{"formula": "solid Gd(C10H10F7O2)3(bipy) (C10H10F7O2 has SMILES CC(C)(C)C(=O)C=C([O-])C(F)(F)C(F)(F)C(F)(F)F)", "case": "molecular crystal, SG P21/c, 4 f.u./primitive cell, hypothetical packing modeled on the Dy analog", "xc": "rev-vdW-DF2", "mean Gd-O bond length [Å]": 2.345, "mean Gd-N bond length [Å]": 2.553, "shortest intermolecular F-C contact [Å]": 3.00, "shortest intermolecular H-H contact [Å]": 2.17, "shortest intermolecular F-H contact [Å]": 2.46}